HfSiO4 (I41/amd), B on Si's site next to Ti on Hf's site
functional: r²SCAN
remark: the host may rearrange around B_Si–Ti_Hf(+1)
ε(+1/0) − Ev: 0.04 eV